Within r²SCAN+rVV10, the reaction Mg-O-H* + Zr(NMe2)4 → Mg-O-Zr(NMe2)3* + HNMe2 (next cycle's ligand exchange; following O-H* + MgCp2 → O-Mg(C5H5)* + CpH and then O-Mg(C5H5)* + H2O → O-Mg(OH)* + CpH; the grafted Mg is bonded to two O and one OH of the surface) on α-cristobalite SiO₂(101) with a single-silanol surface concentration of 4.9 × 10¹⁴ cm⁻² (computational cell spanning 1.63 nm^2) (remark: the starting surface has a lower form) is found to have a zero-point energy correction to the activation barrier from the adsorbed state of -0.09 eV, a zero-point correction to E_TS − E(separated reactants) of -0.05 eV and a ZPE correction to the reaction energy from separated reactants to separated products of 0.05 eV.
Within r²SCAN+rVV10, the ligand transfer O* + SiF4 → O-SiF3* + F*, which hands F to a top Zr atom (originally bonded to 6 O) on bare monoclinic ZrO2(-111) (1.33 nm² cell) (remark: the saddle covers only a later part of the step) is found to have a zero-point correction to the activation barrier from the adsorbed state of -0.02 eV and a zero-point contribution to the energy of the transition state above the separated reactants of 0.03 eV.
The etch step (*N)2(*NH)SiF + H2O(g) → (*N)(*NH)SiF(OH) + *NH (H2O breaking the Si-N back bond (to *N)) on a-Si₃N₄ slab carrying 4.3 F and 4.3 NH per nm² of surface (1.16 nm² slab cell, reaction at the Si with starting bonds of 1.59 Å to F and 1.69, 1.80 and 1.84 Å to N, of which the 1.84 Å one is cleaved) was studied in r²SCAN+rVV10 (remark: one patch of a glass that a learned potential made; one site of one small amorphous model; the surface is metastable, as it has a lower form), where its ZPE correction to the activation energy from the adsorbed state equals 0.02 eV, its zero-point energy difference, transition state minus isolated reactants equals 0.12 eV and its zero-point energy correction to the adsorption energy prior to reaction equals 0.1 eV.
The reaction NH3(g) + H* → NH2* + H2(g) (exchange with a surface group; the two bonds swap partners) at a surface Si atom on H-covered 3C-SiC(001)-2×1 (1.52 nm² cell) was studied in r²SCAN+rVV10, where its zero-point energy correction to the activation energy from the adsorbed state equals -0.04 eV, its zero-point vibrational contribution to the energy of the activated complex, relative to the separated reactants equals 0.02 eV, its ZPE correction to the adsorption energy of the unreacted adsorbed state equals 0.06 eV and its ZPE correction to the reaction energy, separated reactants → separated products equals -0.19 eV.
Within r²SCAN+rVV10, the etch step *Ga + *NH2 + HF(g) → *Ga-F + NH3(g) (HF turning NH2 into NH3; once the site has reacted with 1 HF) on GaN(101̄0) surface with one NH₂ on every surface Ga atom and one H on every surface N atom (lateral cell size: 0.99 nm²) (remark: the saddle covers only a later part of the step; the saddle may be that of another motion) is found to have a zero-point correction to the activation barrier (from the start of the path) of -0.07 eV and a zero-point energy difference, transition state minus isolated reactants of 0.03 eV.
Within r²SCAN+rVV10, the etch step (*Ge)GeBr3 + Br(g) → *Ge• + GeBr4(g) (Br• breaking the last Ge-Ge back bond; once the site has reacted with 2 HBr) on Ge(111) whose top-layer Ge atoms each carry one H (in-plane supercell area: 1.25 nm2) (remark: its electronic state is in doubt) is found to have a zero-point correction to the activation barrier from the adsorbed state of 0.00 eV.
Within r²SCAN+rVV10, the etch step *OH + *OH → *O + H2O(g) (H2O forming from OH and a neighbouring OH; once the site has reacted with 2 HBr) on (110)-oriented IrO₂ with a clean surface (in-plane supercell area: 1.20 nm2) (remark: the initial surface may have a lower form) is found to have a ΔZPE of the barrier of -0.18 eV.
Within r²SCAN+rVV10, the etch step *RuOCl + *Cl → RuOCl2(g) (the Ru is an adatom, and takes Cl from the terrace) on Ru(101̄0) with 6.5 Cl/nm² on the terrace (in-plane supercell area: 0.92 nm2) (remark: r2SCAN+rVV10's magnetism here may be an artefact; the saddle may be that of another motion) is found to have a ΔZPE of the barrier of -0.03 eV.
Within r²SCAN+rVV10, the etch step (*Si)(*SiH)2SiF + HF(g) + HF(g) → (*SiH)2SiF2 + *SiH + HF(g) (HF breaking the Si-Si back bond, with a second HF as the proton's relay) on slab of Si(110) whose top-layer atoms are each capped with one H (lateral cell size: 1.25 nm²) (remark: the relay never takes the proton) is found to have a ZPE correction to the activation energy from the adsorbed state of -0.10 eV and a zero-point energy difference, transition state minus isolated reactants of 0.04 eV.